[GGA-PBEsol] La3YIn2Se3S3 in Cm: bulk modulus = 54 GPa
[r²SCAN] RbCaSbI6 in P312, no. 149: min. optical phonon freq. at Γ (imag. as negative) = 16.76 1/cm
[PET-OMat-S (machine-learned potential)] Zr3RhGa5 in P-62m, no. 189: min. optical phonon freq. at Γ (imag. as negative) = 107.9 1/cm
[r²SCAN+D3(BJ)-ATM] Zn3In2O6 in R3m: atomic volume = 12.6 Å^3/atom